Calculated properties

barium nickelate (10-10)/calcium oxide (100) junction, lattice match 2 | r2SCAN+rVV10 with HSE06 band edges | valence offset (film less substrate) -0.965 eV | conduction offset (film less substrate) -3.08 eV